Calculated properties

## dissociation of adsorbed CH3CCH into adsorbed CH2CCH and adsorbed H on the Ru/Si-terminated (110) surface of CsCl-type RuSi
rev-vdW-DF2 results
stretched C-H bond length in the TS geometry (bond breaking): 1.69 Å
modulus of the imaginary harmonic frequency of the transition structure on a rigid slab: 689 cm^-1
net charge on the adsorbate at the saddle point (Bader partitioning): -1.55 e
ZPVE correction to the forward barrier height: -0.12 eV

## *CHCHCHCHCH + *O → *CHCHCHCHC + *OH on Ir(111)
rev-vdW-DF2 results
stretched C-H bond length in the TS geometry (bond breaking): 1.39 Å
TS H···O distance (bond formation): 1.28 Å
modulus of the imaginary harmonic frequency of the transition structure on a rigid slab: 1631 cm^-1
net charge on the adsorbate at the saddle point (Bader partitioning): -1.05 e
ZPVE correction to the forward barrier height: -0.15 eV